At the DFT (PBE) level, TaW2N3 (C2/m) (at 7.5 GPa) shows an a-axis lattice constant of 5.407 Å, a lattice parameter b of 9.352 Å, a c of 5.183 Å, a theoretical density of 15.80 g/cm3, an average nearest-neighbor distance of 2.145 Å and an average W-site bond length (6 nearest neighbors) of 2.206 Å. At the DFT (PBE) level, MnFeCoNi (P2/m) shows an a-axis lattice constant of 4.360 Å, a lattice parameter b of 2.473 Å, a c of 4.362 Å, a theoretical density of 8.581 g/cm3, an average nearest-neighbor distance of 2.473 Å and a β (conventional cell) of 110.0 °. At the DFT (PBE) level, VSiC$_2$ (P$\bar{4}$m2) shows an a-axis lattice constant of 3.130 Å, a c of 4.565 Å, a theoretical density of 3.827 g/cm3 and an average nearest-neighbor distance of 1.923 Å. According to DFT (PBEsol), RuCuAl (Fmmm) (+2.4% uniaxial strain along [001]) has an a-axis lattice constant of 4.616 Å, a lattice parameter b of 7.569 Å, a c of 9.176 Å, a theoretical density of 7.939 g/cm3, an average nearest-neighbor distance of 2.368 Å and a minimum first-shell distance around Ru of 2.354 Å. According to rev-vdW-DF2, HfPt$_2$Se$_6$ (P$\bar{3}$m1) has an a-axis lattice constant of 3.751 Å, a c of 16.51 Å, a theoretical density of 8.608 g/cm3 and an average nearest-neighbor distance of 2.579 Å. According to PBE+U, K$_2$Cr$_4$O$_9$ (P4$_2$/m) has an a-axis lattice constant of 5.780 Å and a c of 14.44 Å. According to PBE+D3(BJ), WMo2S6 (Cm) (-1.5% uniaxial strain along [010]) has an a-axis lattice constant of 15.09 Å, a lattice parameter b of 3.107 Å, a c of 7.056 Å, a theoretical density of 6.134 g/cm3, an average nearest-neighbor distance of 2.394 Å and a minimum first-shell distance around W of 2.397 Å. According to DFT (PBE), delta-AuSn (P63/mmc) has an a-axis lattice constant of 4.408 Å, a c of 5.655 Å, a theoretical density of 11.02 g/cm3 and an average nearest-neighbor distance of 2.869 Å. In the lab, it shows a = 4.322, c = 5.523 Å (NiAs type, 298 K) and a density of 11.74 g/cm³ (δ, NiAs type). At the PBE+D3(BJ) level, WMoS$_2$Se$_2$ (P$\bar{6}$m2) (ε$_{biax}$ = +0.5% in the (0001) plane) shows an a-axis lattice constant of 3.227 Å, a c of 12.43 Å, a theoretical density of 7.434 g/cm3, an average nearest-neighbor distance of 2.471 Å, a minimum first-shell distance around S of 2.423 Å and a distance from sulfur to the furthest atom in its first coordination sphere of 2.423 Å. According to DFT (PBEsol), Na5LiSe6 (P-62m) (at 3 GPa) has an a-axis lattice constant of 7.580 Å, a c of 5.338 Å, a theoretical density of 3.724 g/cm3, an average nearest-neighbor distance of 2.665 Å, a minimum first-shell distance around Se of 2.475 Å and a distance from selenium to the furthest atom in its first coordination sphere of 2.936 Å. According to r2SCAN meta-GGA, MgLa$_2$O$_4$ (I4/mmm) (ε$_{biax}$ = +1.6% in the (001) plane) has an a-axis lattice constant of 3.950 Å, a c of 12.38 Å, a theoretical density of 6.294 g/cm3, an average nearest-neighbor distance of 2.131 Å, a minimum first-shell distance around O of 1.975 Å and a distance from oxygen to the furthest atom in its first coordination sphere of 2.298 Å. At the DFT (PBEsol) level, WMoN2 (Cc) shows an a-axis lattice constant of 5.687 Å, a lattice parameter b of 9.871 Å, a c of 5.664 Å, a theoretical density of 12.86 g/cm3, an average nearest-neighbor distance of 2.148 Å and a β (conventional cell) of 90.08 °. At the DFT (PBEsol) level, MnCoSn2O6 (R3) (-1.2% biaxial strain in the (0001) plane) shows an a-axis lattice constant of 5.221 Å, a c of 14.42 Å, a theoretical density of 6.546 g/cm3, an average nearest-neighbor distance of 2.031 Å, a minimum first-shell distance around O of 2.011 Å and a distance from oxygen to the furthest atom in its first coordination sphere of 2.245 Å. At the r2SCAN meta-GGA level, Sn$_2$Ge$_3$S$_2$Te$_3$ (Cm) (uniaxial strain ε = -0.8% along [010]) shows an a-axis lattice constant of 7.758 Å, a lattice parameter b of 4.127 Å, a c of 17.04 Å, a theoretical density of 5.518 g/cm3, an average nearest-neighbor distance of 2.711 Å and a minimum first-shell distance around Sn of 2.717 Å. According to DFT (PBEsol), GeSi5 (P2/m) has an a-axis lattice constant of 6.696 Å, a lattice parameter b of 3.871 Å, a c of 9.469 Å, a theoretical density of 2.883 g/cm3, an average nearest-neighbor distance of 2.357 Å and a β (conventional cell) of 90.02 °. At the r2SCAN meta-GGA level, YScAlInN$_4$ (Cm) (uniaxial strain ε = -2.4% along [001]) shows an a-axis lattice constant of 10.66 Å, a lattice parameter b of 3.196 Å, a c of 5.646 Å, a theoretical density of 5.775 g/cm3, an average nearest-neighbor distance of 2.145 Å and a minimum first-shell distance around Al of 1.967 Å. At the DFT (PBE) level, CsBa2AsBr2 (P-6m2) (+0.75% biaxial strain in the (0001) plane) shows an a-axis lattice constant of 4.754 Å, a c of 13.06 Å, a theoretical density of 4.171 g/cm3, an average nearest-neighbor distance of 3.453 Å, a minimum first-shell distance around As of 3.297 Å and a distance from arsenic to the furthest atom in its first coordination sphere of 3.297 Å. According to r2SCAN meta-GGA, Zr$_2$Rh$_4$AlSb (R$\bar{3}$m) (ε$_{biax}$ = +2% in the (0001) plane) has an a-axis lattice constant of 4.575 Å, a c of 22.25 Å, a theoretical density of 9.176 g/cm3, an average nearest-neighbor distance of 2.620 Å, a minimum first-shell distance around Sb of 2.886 Å and a distance from antimony to the furthest atom in its first coordination sphere of 3.242 Å. At the DFT (PBE) level, ZnCdTe2 (R3m) (+1.5% biaxial strain in the (0001) plane) shows an a-axis lattice constant of 4.587 Å, a c of 44.12 Å, a theoretical density of 5.366 g/cm3, an average nearest-neighbor distance of 2.750 Å, a minimum first-shell distance around Zn of 2.674 Å and a distance from zinc to the furthest atom in its first coordination sphere of 2.765 Å. At the DFT (PBEsol) level, WO$_3$ (Cmcm) shows an a-axis lattice constant of 5.450 Å, a lattice parameter b of 5.464 Å, a c of 7.506 Å, a theoretical density of 6.889 g/cm3 and an average nearest-neighbor distance of 1.821 Å. Experimentally, WO3 (P21/c) has a density of 7.16 g/cm³ (crystalline, approximate). At the DFT (PBE) level, Cd$_2$SSe (P3m1) (uniaxial strain ε = -0.75% along [0001]) shows an a-axis lattice constant of 4.301 Å, a c of 6.954 Å, a theoretical density of 5.007 g/cm3, an average nearest-neighbor distance of 2.597 Å, a minimum first-shell distance around Se of 2.656 Å and a distance from selenium to the furthest atom in its first coordination sphere of 2.684 Å. At the DFT (PBE) level, InFeO$_3$ (R32) (uniaxial strain ε = +3% along [0001]) shows an a-axis lattice constant of 5.300 Å, a c of 14.70 Å, a theoretical density of 6.093 g/cm3, an average nearest-neighbor distance of 2.053 Å, a minimum first-shell distance around Fe of 1.994 Å and a distance from iron to the furthest atom in its first coordination sphere of 2.161 Å. According to DFT (PBEsol), a 2D sheet of Mo$_2$SSe$_3$ (+1% in-plane uniaxial strain perpendicular to the shortest lattice vector) has an a-axis lattice constant of 3.228 Å, a lattice parameter b of 5.654 Å, an average nearest-neighbor distance of 2.455 Å, a separation of the outermost nuclei along the surface normal of 3.369 Å, a minimum first-shell distance around Se of 2.510 Å and a distance from selenium to the furthest atom in its first coordination sphere of 2.530 Å. According to DFT (PBE), Mg3ZnO4 (R-3m) (-2% biaxial strain in the (0001) plane) has an a-axis lattice constant of 2.961 Å, a c of 29.82 Å, a theoretical density of 4.450 g/cm3, an average nearest-neighbor distance of 2.104 Å, a minimum first-shell distance around O of 2.091 Å and a distance from oxygen to the furthest atom in its first coordination sphere of 2.149 Å.